Calculated properties

crystal; case; functional; remark; transition level above valence band of 4H-SiC (0/-1) [eV]
B_Si–H complex near the interface between SiO2 and the polar faces of 4H-SiC; d = 3.7 Å into 4H-SiC, interface 1: SiO2/Si-face 4H-SiC(0001); TASK; "one site in one model; one charge is only metastable; the same calculation in HSE06 missed its lab check"; 3.34